DFT results

compound & symmetry & system & method & result & observed \\
\hline
L12 Pd$_3$Sn & - & +2% biaxial strain in the (110) plane & r2SCAN & lowest ω$_{opt}$(Γ) (< 0 if imaginary) 90.94 cm-1 & - \\
wurtzite GaP & P63mc & +1% biaxial strain in the (11-20) plane & PBEsol & lowest ω$_{opt}$(Γ) (< 0 if imaginary) 75.66 cm-1 & - \\
AuPt$_2$Zn & I-4m2 & -2% biaxial strain in the (001) plane & PBEsol & lowest ω$_{opt}$(Γ) (< 0 if imaginary) 89.24 cm-1 & - \\
VMnAl & I4mm & - & PBEsol & lowest ω$_{opt}$(Γ) (< 0 if imaginary) 211.6 cm-1 & - \\
Mo$_2$Co$_2$PtNi & P4/mmm & - & PBEsol & lowest ω$_{opt}$(Γ) (< 0 if imaginary) 86.65 cm-1 & - \\
VIr$_3$ & Pm-3m & +3% uniaxial strain along [001] & optB88-vdW & lowest ω$_{opt}$(Γ) (< 0 if imaginary) 87.92 cm-1 & - \\
TaMo6 & R-3m & - & EAM (force field) & lowest ω$_{opt}$(Γ) (< 0 if imaginary) 138.7 cm-1 & - \\
SnB2TiO6 & R-3 & - & PBEsol & lowest ω$_{opt}$(Γ) (< 0 if imaginary) -31.20 cm-1; mean clamped-ion dielectric constant 5.896; directionally averaged long-wavelength refractive index 2.428; optical birefringence (extraordinary minus ordinary) -0.066 & - \\
SrCu2 & P6/mmm & on the lattice of SrZn2 & HSE06 & lowest ω$_{opt}$(Γ) (< 0 if imaginary) 98.64 cm-1 & - \\
Sr3V2O8 & R-3m & -3% biaxial strain in the (10-10) plane & r2SCAN & lowest ω$_{opt}$(Γ) (< 0 if imaginary) -76.94 cm-1; mean clamped-ion dielectric constant 3.642; directionally averaged long-wavelength refractive index 1.908 & - \\
NiAu2Zn & I-4m2 & - & r2SCAN & lowest ω$_{opt}$(Γ) (< 0 if imaginary) 107.5 cm-1; e-ph resistivity at 300 K (I ∥ ab) 8.154 μΩ cm; e-ph resistivity at 300 K (I ∥ c) 3.897 μΩ cm; λ$_{ep}$ 0.186; electron mean free path λ (300 K) 18.14 nm & - \\
zinc-blende BN & - & +0.75% shear strain between [110] and [001] & r2SCAN & lowest ω$_{opt}$(Γ) (< 0 if imaginary) 1030 cm-1; lattice thermal conductivity (κ$_{xx}$ + κ$_{yy}$ + κ$_{zz}$)/3 at 300 K 815.2 W/(m·K); average lattice thermal conductivity of the isotopically pure crystal at 300 K 1822 W/(m·K) & unstrained BN (cubic, F-43m): thermal conductivity = 748 W/(m K) (300 K) \\